Calculated properties

Calculations on molybdenum thermal ALD on the Mo(110) surface by alternating MoCl5 and Si2H6 pulses (doses: 10 Pa for 2 s then 100 Pa for 10 s, with 5 s purges) with a mean-field microkinetic model on rev-vdW-DF2 (worse than guessing on published processes) (remark: this model missed its lab check; some by-products' volatility is assumed; rests on which adsorbates are assumed to crowd each other; the precursor may go on decomposing, so the real window may end far lower; the film may be impure; by-products leave only because the model's crowding weakens their binding) yield a minimum temperature of the ALD window, scanned from 50 to 400 °C of 375 °C and a highest temperature of the ALD window, scanned from 50 to 400 °C of 400 °C.
Calculations on PF2 adsorbed on Al/Ni-terminated NiAl(110) with RPBE//rev-vdW-DF2 (remark: the same calculation in rev-vdW-DF2 missed its lab check) yield a formation energy referenced to gas-phase HF, PH3 and H2 of -0.84 eV.
Calculations on a free-standing (10-10) film of 6 cation layers cut from wurtzite (P63mc) ZnO (at -2% biaxial strain, bare) with LDA on r2SCAN+rVV10 geometries (remark: not checked against measurements) yield an E_surf (mean of both faces, relative to the equally strained crystal) of 1.24 J/m², an energy relative to the bulk wurtzite (P63mc) phase without strain of 209.0 meV per cation, an energy of the equally strained crystal that it was cut from relative to the bulk wurtzite (P63mc) phase without strain of 0.8 meV per cation and a vacuum-level difference ΔE_vac between the two sides (absolute value) of 0.02 eV.
With scalar-relativistic LDA, we obtain for the bromine–yttrium neutral-atom pair in isolation (lowest state found, E(AB) − E(A) − E(B)) (remark: not checked against measurements) an interatomic potential at 1.3 Å of 54.04 eV, an interatomic potential at 1.4 Å of 35.62 eV, an interatomic potential at 1.5 Å of 22.45 eV, an interatomic potential at 1.6 Å of 13.35 eV, an interatomic potential at 1.8 Å of 2.619 eV and an interatomic potential at 2 Å of -2.447 eV.
Calculations on Mo replacing Al (MoAl) in zinc-blende AlP (F-43m) (defect conc. 1E20/cm3, q = +1, 2 unpaired e⁻, excl. free-carrier scattering) with HSE06 (partly with r2SCAN force constants) + T-matrix and Boltzmann transport (remark: the same calculation in r2SCAN missed its lab check on dopants that give free carriers; leaves out scattering by the defect's spin or reorientation) yield a mean inverse phonon lifetime at 1 THz from the defect mass difference alone of 0.26 ns⁻¹, a mean inverse phonon lifetime at 1.5 THz from the defect mass difference alone of 1.9 ns⁻¹, a mean inverse phonon lifetime at 2 THz from the defect mass difference alone of 11 ns⁻¹, a mean inverse phonon lifetime at 3 THz from the defect mass difference alone of 190 ns⁻¹, a mean inverse phonon lifetime at 4 THz from the defect mass difference alone of 72 ns⁻¹ and a mean inverse phonon lifetime at 6 THz from the defect mass difference alone of 49 ns⁻¹.
With optB88-vdW//rev-vdW-DF2, we obtain for the reaction CCCCC* → CCCC* + C* on Si-terminated MnP-type RhSi(011) (axes b < a < c) (remark: not checked against measurements) a reaction energy for separately adsorbed reactants and products of 0.79 eV.
Calculations on the gas-phase reaction Si(NH2)(OMe)3 → Si(NH2)(OMe)2 + OMe with ωB97M(2)//PBE0-D3(BJ) (remark: not checked against measurements) yield an enthalpy of bond dissociation at 298 K of 515.8 kJ/mol.
Calculations on *CH3C(C)C(C)CHCHCC → *CH2C(C)C(C)CHCHCC + *H over Ru(0001) with rev-vdW-DF2 yield a C-H separation at the saddle point for the dissociating bond of 1.45 angstrom, an abs(ν_imag) at the TS, rigid slab of 721 cm^-1, a net adsorbate charge at the transition state from Bader analysis of -1.70 e and a zero-point vibrational energy correction to the forward reaction barrier of -0.16 eV.
Calculations on an O atom (bonded to 3 In; 3.37 Å from the defect) at an O vacancy (charge 0; the missing O was bonded to 4 In; nearest metals In at 2.0 Å, In at 2.0 Å, In at 2.5 Å, In at 3.0 Å and Zn at 3.4 Å) in amorphous phase of In-Ga-Zn-O with 10:1:1 cation stoichiometry with r²SCAN (remark: not checked against measurements; a learned potential made the glass; it may ionize in a larger cell; with the core hole its sign may differ) yield an initial-state O 1s core-level binding energy shift relative to the O average in the defect-free film of -0.31 eV and an initial-state O 1s core-level binding energy shift relative to the same atom in the defect-free structure of 0.03 eV.
With LDA, we obtain for polar orthorhombic (Pca21) Hf0.5Zr0.5O2 with Ge on 6.25% of the cation sites (epitaxial constraint: polar phase (111), biaxial strain +2%, orientation of lowest energy for this phase, 1 SQS, Hf15Zr15Ge2O64) (remark: not checked against measurements) a film energy relative to the polar orthorhombic phase (Pca2_1) film of 0.0 meV per formula unit.
With r2SCAN+rVV10, we obtain for Mn adatom on free-standing 1L 1H-WSe2 with a V_W + 3V_Se defect complex of adjacent sites, cut from the upper face (at the top of the penetration barrier) an out-of-plane position relative to the sheet centre plane of -0.11 angstrom, a Bader partial charge of manganese of 0.78 e, a Hirshfeld magnetic moment of Mn of 3.68 μ_B, a total spin moment M_tot of 3 μ_B, a shortest Mn-Se distance of 2.37 angstrom and a shortest Mn-W distance of 2.83 angstrom.
Calculations on rock-salt TiC (Fuchs–Sondheimer p = 0, no grain-boundary scattering, averaged over orientations) with PBEsol + a Boltzmann size-effect model (remark: not checked against measurements; its bulk resistivity comes from a calculation that missed its lab check) yield a thin-film resistivity at 295 K and 5 nm thickness of 33.8 uOhm cm, a thin-film resistivity at 295 K and 10 nm thickness of 23.7 uOhm cm, a thin-film resistivity at 295 K and 20 nm thickness of 18.0 uOhm cm and a thin-film resistivity at 295 K and 50 nm thickness of 14.4 uOhm cm.
Calculations on the reaction [C7H17NO2Si]H* + MoO2Cl2 → [C7H17NO2Si]MoO2Cl* + HCl at a full inhibitor layer of (3-aminopropyl)triethoxysilane (bound by APTES + H* → SiC7H18NO2* + C2H6O; 1.4 per nm²) on amorphous SiO2 with 4.1 OH/nm² (1.45 nm² surface unit cell, gas-phase pressure of 10 Pa) with transition-state theory on rev-vdW-DF2//r2SCAN+rVV10 (remark: not checked against measurements; one patch of a glass that a learned potential made; the slab has a lower form; with estimated vibrations) yield a lg(r_net / s⁻¹) per site, competing pathways excluded, T = 250 °C of -4.2, a lg(r_net / s⁻¹) per site, competing pathways excluded, T = 400 °C of -3.3 and a lg(r_net / s⁻¹) per site, competing pathways excluded, T = 550 °C of -2.7.
Calculations on a defect pair of a Co-site vacancy and Zr replacing Co (VCo–ZrCo) in fluorite-type CoSi2 (Fm-3m) (in the lowest-energy configuration along its migration path) with r²SCAN (remark: a rival form or path lies close; not checked against measurements) yield a relaxation volume ΔV_rel of 12.3 Å^3.
With r2SCAN + T-matrix and Boltzmann transport, we obtain for Sr replacing In (SrIn) in bixbyite In2O3 (In(S6) site, q = -1, without phonon-carrier scattering, n_def = 1e20 cm⁻³) (remark: this method missed its lab check on dopants that give free carriers) a phonon thermal conductivity at room temperature with the defect's mass mismatch but unchanged force constants of 13.3 W/(m K).
With PBEsol, we obtain for randomly distributed Y vacancies in Al2 Y1 (Fd-3m) (concentration 18% on the yttrium sublattice, 5.9 per 100 sites overall) a smallest nearest-neighbour separation between yttrium atoms of 3.32 angstrom, a closest Y···Al contact of 3.07 angstrom and a smallest nearest-neighbour separation between aluminum atoms of 2.66 angstrom.
With HSE06, we obtain for a defect pair of a substitutional Zn dopant and a substitutional Al dopant (ZnSi–AlSi) in diamond cubic Si (Fd-3m) (charge 0, spin 1/2, about Cs symmetry, nucleus: Si with 1 Zn at 2.32 Å and 3 Si at 2.33 to 2.36 Å, 4.06 Å from the atom with the most spin) (remark: the cell is far too small for this state) a local spin population from Voronoi analysis of 0.001 electrons, a spin-up minus spin-down s occupation in the atom's PAW sphere of -0.001 electrons and an atomic d spin population ρ_d (PAW sphere) of 0.002 electrons.
Calculations on an In atom (with a share of the trapped electrons; neighbours O at 2.09, 2.30 and 2.31 Å; nearest metal Zn at 2.66 Å; 1.48 Å from the defect) at an O vacancy (charge 0; the missing O was bonded to 2 In and 2 Zn; nearest metals In at 1.5 Å, Zn at 1.9 Å, In at 2.6 Å, Zn at 3.0 Å and Zn at 3.0 Å) in non-crystalline In-Zn oxide of metal composition In:Zn = 1:2 with LAK on r2SCAN geometries (remark: such values missed their lab check, which had only other elements; a learned potential made the glass) yield a ¹¹⁵In nuclear quadrupole coupling constant (C_Q) of -469 MHz and an asymmetry η_Q of the quadrupole coupling tensor of 0.75.
With r²SCAN, we obtain for an O atom (bonded to 3 In and 1 Zn at 2.09 to 2.28 Å) in amorphous In-Ga-Zn oxide (In:Ga:Zn = 4:1:1) (defect-free, quenched sample 4) (remark: such values missed their lab check; a learned potential made the glass) a NQCC C_Q for ¹⁷O of 1.45 MHz and an asymmetry η_Q of the quadrupole coupling tensor of 0.43.
With scalar-relativistic Hartree-Fock, we obtain for the oxygen–vanadium neutral-atom pair in isolation (lowest state found, E(AB) − E(A) − E(B)) (remark: not checked against measurements) an interatomic potential at 0.4 Å of 806.6 eV, an interatomic potential at 0.45 Å of 591.5 eV, an interatomic potential at 0.5 Å of 431.5 eV, an interatomic potential at 0.6 Å of 227.8 eV, an interatomic potential at 0.7 Å of 121.5 eV and an interatomic potential at 0.8 Å of 66.92 eV.
Calculations on the gas-phase reaction Mo(NtBu)2(Me-amd)2 → Mo(NtBu)2(Me-amd) + Me-amd (Me-amd: N,N'-dimethylacetamidinato) with a collision-limit estimate on ωB97M-V//PBE0-D3(BJ) (remark: not checked against measurements) yield a log10 of an upper bound on the high-pressure rate constant in s⁻¹ at 200 °C of -9.1, a log10 of an upper bound on the high-pressure rate constant in s⁻¹ at 300 °C of -3.8 and a log10 of an upper bound on the high-pressure rate constant in s⁻¹ at 400 °C of 0.0.
With ωB97M-V/SMD//B3LYP-D4, we obtain for Si(GeH3)(OH)2-H in aqueous solution (starting structure, before any attack on the bond at the dash) a WBI(Si–H_leaving) of 0.89, an IAO-derived charge of the silicon center of 1.28 e, a charge of the departing H atom in the intrinsic atomic orbital basis of -0.18 e, a HOMO energy level (E_HOMO) of -9.667 eV and a LUMO level (possibly a diffuse orbital) of 0.887 eV.
With LDA, we obtain for polar o-Hf0.5Zr0.5O2 with 3.12% of the cations replaced by Zn and 1.56% of the O sites left vacant as compensation (Zr16Hf15ZnO63 SQS (one configuration), (001) film, in-plane strain -2% biaxial, single domain, long axis labelled 1, polarization axis labelled 3 with its sense taken from the fluorite parent) (remark: not checked against measurements) an elastic constant C11 of 444 GPa, an elastic constant C22 of 393 GPa, an elastic constant C33 of 417 GPa, an elastic constant C23 of 155 GPa, an elastic constant C13 of 151 GPa and an elastic constant C12 of 206 GPa.
Calculations on yttrium-doped GaN, hexagonal BN-like polymorph with planarity enforced, 8.33% cation-site doping (ε_xx = ε_yy = +2% referred to the wurtzite phase's (0001) plane, one SQS realization, Ga44Y4N48) with r2SCAN+rVV10 yield a volume per cation of 22.96 Å^3, an axial ratio c/a of 1.481 and an average biaxial film stress σ_f (compressive negative) of -8.0 GPa.